Simulation summary

1. gallium vacancy near the heterointerface of pseudomorphic Al0.25Ga0.75N grown on GaN(0001), 6.2 Å into the GaN from interface 1, the Ga face, (0001), of GaN against Al0.25Ga0.75N, at a site bonded to 4 N: HISS (remark: one site in one model; a metastable level in HSE06; the defect moves or rebonds away from this site; a broken-symmetry spin state; the same calculation in HSE06 missed its lab check) +2/+1 CTL relative to the GaN VBM 0.33 eV